{"formula": "C12H14Cl2N2OSZn", "sg": "P-1", "xc": "DFT (r2SCAN)", "non-SOC r2SCAN band gap [eV]": 2.95}
{"formula": "Tl3Ca2TaS6", "sg": "C2/m", "xc": "DFT (r2SCAN)", "non-SOC r2SCAN band gap [eV]": 0.82}
{"formula": "Ca(AsF6)(BF4)", "sg": "Pnma", "xc": "DFT (r2SCAN)", "non-SOC r2SCAN band gap [eV]": 6.32}
{"formula": "BaS2O7", "sg": "P-1", "xc": "DFT (r2SCAN)", "non-SOC r2SCAN band gap [eV]": 5.95}
{"formula": "ZnIn2SeS3", "sg": "P1", "xc": "DFT (r2SCAN)", "non-SOC r2SCAN band gap [eV]": 1.85}
{"formula": "Ba3InBi3", "sg": "Cmce", "xc": "DFT (r2SCAN)", "non-SOC r2SCAN band gap [eV]": 0.30}
{"formula": "KB3SeO7", "sg": "P2_1/c", "xc": "DFT (r2SCAN)", "non-SOC r2SCAN band gap [eV]": 4.98}
{"formula": "K2CeBr4F2", "sg": "C2/m", "xc": "DFT (r2SCAN)", "non-SOC r2SCAN band gap [eV]": 1.10}